According to PET-OMat-S (machine-learned potential), AlAs$_2$B$_3$P$_2$ (#156) has an enthalpy of formation of -0.09 eV atom⁻¹. At the r2SCAN+D3(BJ) level, Cl$_4$S$_3$Sc$_4$Se (#42) (remark: doubtful) shows a reciprocal of the direction-averaged inverse hole effective mass of 0.637 m_0. At the DFT (PBEsol) level, PtWZr$_6$ (#139) (-1.6% uniaxial strain along [110]) shows a density of electronic states g(E) within roughly 0.2 eV on either side of the Fermi level of 1.075 states/eV per atom, a ΔE vs. the undeformed cell of 2.282 meV per atom and a stress along the uniaxial loading direction (positive for tension) of -2.293 GPa. According to PET-OMat-S (machine-learned potential), wurtzite beryllium telluride (+0.75% biaxial strain in the (11-20) plane) has a mean phonon thermal conductivity κ$_{ph}$ at a temperature of 300 K of 57.65 W/mK, a lattice thermal conductivity perpendicular to the c axis at 300 K of 58.67 W/mK, a lattice thermal conductivity parallel to c (300 K) of 55.60 W/mK and a κ$_l$,avg (300 K, no isotope scattering) of 109.2 W/mK. According to DFT (PBEsol), FeGa$_2$Ni$_5$ (#139) has a total magnetic moment per atom of 0.49 μB/atom. According to rev-vdW-DF2, Al$_5$AsInSb$_5$ (#156) (at 6 GPa) has a calculated minimum direct band gap of 0.750 eV. According to HSE06 hybrid DFT, CuAuSn (I4/mmm) (+1.5% biaxial strain in the (001) plane) has a mean atomic volume of 18.6 A^3/atom. At the r2SCAN meta-GGA level, AgBaBiCa (#216) shows a mean atomic volume of 32.7 A^3/atom.